With N12, we obtain for K$_{2}$MnI$_{3}$Cl$_{3}$ (space group No. 42) (remark: doubtful: the cell and its end members may not have kept one structure) an energy of mixing ΔE$_{mix}$ (reference states: K$_{2}$MnCl$_{6}$ and K$_{2}$MnI$_{6}$, both in space group Fm$\bar{3}$m) of 12.34 meV/atom.